First-principles data

La6Ir2Pt [#162] / DFT-r2SCAN / energy of formation -0.7 eV/atom